Calculated properties

compound  space group  method  volume per atom [Å3/atom]
KLiO  P4/nmm  hybrid DFT (HSE06)  17.8